Calculated properties

| Crystal | Space group | System | Method | ΔV/V_0 at 15% tensile strain [%] |
|---|---|---|---|---|
| niobium trialuminide | I4/mmm, No. 139 | TiAl3-type (D022) structure, pulled in tension along [001] under a constant hydrostatic pressure of 4 GPa, other stresses allowed to relax, with stress and strain zeroed at the pressurized state | r2SCAN meta-GGA | 12.0 |